Computed values

Ni2Co2RuSi10 (R3m), uniaxial strain ε = -1.2% along [0001]
functional: PBEsol
electronic density of states near the Fermi level (within about 0.4 eV): 0.277 states/eV per atom
strain energy per atom: 1.008 meV per atom
uniaxial normal stress (compression negative): -2.235 GPa

InSbSe4 (P2/m)
functional: rVV10
electronic density of states near the Fermi level (within about 0.4 eV): 0.564 states/eV per atom